Calculated properties

Formula; System; Method; Remark; Reaction energy from total electronic energies [eV]; Gibbs free energy of reaction at 200 °C and 1 bar partial pressure of each gas [eV]; Gibbs free energy of reaction at 300 °C and 1 bar partial pressure of each gas [eV]; Gibbs free energy of reaction at 400 °C and 1 bar partial pressure of each gas [eV]
the reaction Ni(PF3)4(g) + SiH3N(CH3)2(g) → NiSi(s) + 4 PF3(g) + CH3NCH2(g) + 2 H2(g); -; rev-vdW-DF2; this method missed its lab check, putting depositions too far uphill; 2.18; -1.69; -2.39; -3.08
reaction 4 RuSi(s) + Si2H6(g) → 2 Ru2Si3(s) + 3 H2(g); -; rev-vdW-DF2; not checked against measurements; -1.76; -2.68; -2.86; -3.03
reaction Mo((CH3)3CN)2(N(CH3)2)2(g) + 2 SiCl4(g) + 5 H2(g) → MoSi2(s) + 2 CH3C(CH2)CH3(g) + 2 CH3NCH2(g) + 8 HCl(g) + 2 NH3(g); -; optB88-vdW//rev-vdW-DF2; this method missed its lab check, putting depositions too far uphill; 7.65; 2.82; 1.84; 0.86
the reaction Rh(acac)(CO)2(g) + 19/2 O3(g) → Rh(s) + 3 CO2(g) + 4 CO(g) + 19/2 O2(g) + 7/2 H2O(g); acac: acetylacetonate; r²SCAN+rVV10//rev-vdW-DF2; this method missed its lab check, putting depositions too far uphill; -32.47; -39.22; -40.60; -41.96
reaction MoOF4(g) + 5/2 SiH(CH3)3(g) → Mo(s) + 2 SiF(CH3)3(g) + 1/2 SiF4(g) + CO(g) + 5/2 H2(g) + 1/2 CH4(g); -; rev-vdW-DF2; this method missed its lab check, putting depositions too far uphill; -1.69; -3.69; -4.04; -4.39
reaction 3 MoCl5(g) + 6 SiH3CH3(g) → Mo3Si(s) + 5 SiCl3CH3(g) + 17/2 H2(g) + CH4(g); -; rev-vdW-DF2; this method missed its lab check, putting depositions too far uphill; -12.78; -15.18; -15.63; -16.10
reaction 13 NiSi(s) + Ni(CH2CHCH2)2(g) → 7 Ni2Si(s) + 6 SiC(s) + 5 H2(g); -; r²SCAN+rVV10//rev-vdW-DF2; this method missed its lab check, putting depositions too far uphill; -3.60; -6.38; -6.77; -7.15
the reaction Ir(acac)(CO)2(g) + 3 O3(g) → Ir(s) + 7 CO(g) + 7/2 H2(g) + 3 O2(g); acac: acetylacetonate; optB88-vdW//rev-vdW-DF2; this method missed its lab check, putting depositions too far uphill; -2.14; -9.72; -11.07; -12.43
reaction ScCp2Cl(g) + 2 [Al(N(CH3)2)3]2(g) → Al3Sc(s) + AlCl(g) + 12 CH3NCH2(g) + 5 C2H2(g) + 6 H2(g); -; RPBE//rev-vdW-DF2; this method missed its lab check, putting depositions too far uphill; 27.82; 9.11; 5.80; 2.46
reaction 1.321 MoSi2(s) + MoF5(g) → 0.4643 Mo5Si3(s) + 5/4 SiF4(g); -; r²SCAN+rVV10//rev-vdW-DF2; this method missed its lab check, putting depositions too far uphill; -5.42; -5.34; -5.33; -5.32
reaction 7 Al(CH3)3(g) + TiF4(g) → Al3Ti(s) + 4 AlF(g) + 21 CH3(g); -; RPBE//rev-vdW-DF2; this method missed its lab check, putting depositions too far uphill; 39.43; 26.65; 24.38; 22.15
reaction Ru(acac)3(g) + 2 AlH3(N(CH3)3)(g) → Ru(s) + 2 AlH2(acac)(g) + Hacac(g) + 2 N(CH3)3(g) + 1/2 H2(g); Hacac: acetylacetone (enol), acac: acetylacetonate; RPBE//rev-vdW-DF2; this method missed its lab check, putting depositions too far uphill; -3.90; -5.90; -6.29; -6.68
reaction 2 Ru(dmbd)(CO)3(g) + 3 SiHCl3(g) → Ru2Si3(s) + 6 C2H2(g) + 6 CO(g) + H2(g) + 9 HCl(g); dmbd: 2,3-dimethylbutadiene; optB88-vdW//rev-vdW-DF2; this method missed its lab check, putting depositions too far uphill; 25.01; 11.56; 9.12; 6.68
reaction 5 MoI4(g) + 38/3 SiH3Cl(g) → Mo5Si3(s) + 20/3 SiClI3(g) + 3 SiCl2(g) + 19 H2(g); -; optB88-vdW//rev-vdW-DF2; this method missed its lab check, putting depositions too far uphill; -6.32; -11.87; -12.87; -13.89
reaction Al(CH3CH(CH2)CH3)3(g) + Ir(CH2CHCH2)3(g) → IrAl(s) + 7 CH3CCH(g) + 7 H2(g); -; optB88-vdW//rev-vdW-DF2; this method missed its lab check, putting depositions too far uphill; 13.22; 2.75; 0.96; -0.83
reaction Ni(EtCp)2(g) + Si2H6(g) → NiSi2(s) + 2 cyclo[C(CCH2)CHCHCHCH](g) + 6 H2(g); -; RPBE//rev-vdW-DF2; this method missed its lab check, putting depositions too far uphill; 3.60; -0.83; -1.57; -2.32
reaction 3 Ir(CH2CHCH2)(CO)3(g) + SiH2Cl2(g) → Ir3Si(s) + 3/2 CH3CHCH2(g) + 3/2 CH2CCH2(g) + 9 CO(g) + 2 HCl(g); -; rev-vdW-DF2; this method missed its lab check, putting depositions too far uphill; 6.91; -0.50; -1.90; -3.28
the reaction 27 Mo(s) + Mo(PhMe)2(g) → 14 Mo2C(s) + 8 H2(g); -; rev-vdW-DF2; this method missed its lab check, putting depositions too far uphill; -8.53; -14.46; -15.25; -16.10
reaction Ru(acac)2(CO)2(g) + 6 Al(C2H5)3(g) → RuAl6(s) + 2 CH3CCC(CH3)O(g) + 11 C2H4(g) + 7 C2H6(g) + 2 CO(g) + H2(g) + 2 H2O(g); acac: acetylacetonate; RPBE//rev-vdW-DF2; this method missed its lab check, putting depositions too far uphill; 5.22; -7.58; -10.02; -12.42
reaction Ru(acac)2(CO)2(g) + 3/2 [Al(N(CH3)2)3]2(g) → RuAl(s) + 2 Al(N(CH3)2)2(acac)(g) + 5 CH3NCH2(g) + 2 CO(g) + 5/2 H2(g); acac: acetylacetonate; optB88-vdW//rev-vdW-DF2; this method missed its lab check, putting depositions too far uphill; 7.24; -0.75; -2.17; -3.60
the reaction 5/2 Mo(s) + CH3OH(g) → Mo2C(s) + 1/2 MoO2(s) + 2 H2(g); -; r²SCAN+rVV10//rev-vdW-DF2; not checked against measurements; -1.32; -2.03; -2.09; -2.16
reaction 82/3 CuAl2(s) + [Cu(iPr-amd)]2(g) → 16/3 Al4C3(s) + 88/3 CuAl(s) + 4 AlN(s) + 17 H2(g); iPr-amd: N,N'-diisopropylacetamidinate; rev-vdW-DF2; this method missed its lab check, putting depositions too far uphill; -14.04; -25.14; -26.61; -28.10
the reaction 1/2 Ni2Si(s) + SiH2Cl2(g) → NiSi(s) + 1/2 SiCl4(g) + H2(g); -; r²SCAN+rVV10//rev-vdW-DF2; not checked against measurements; -0.25; -0.42; -0.45; -0.48
reaction Ta((CH3)3CN)(N(CH3)2)3(g) + 3 AlH3(N(CH3)3)(g) → Al3Ta(s) + (CH3)3CNH2(g) + 3 N(CH3)3(g) + 3 CH3NCH2(g) + 5 H2(g); -; optB88-vdW//rev-vdW-DF2; this method missed its lab check, putting depositions too far uphill; 3.77; -1.73; -2.77; -3.82